The (11-20) surface of SrCuAs (P-6m2) (10.4 Å film) was studied in DFT (r2SCAN), where its VBM depth below vacuum equals 3.35 eV.

Within hybrid DFT (HSE06), monoclinic YO2 (010) (C2/m) (7.4 Å thick film) is found to have a VBM depth below vacuum of 5.01 eV.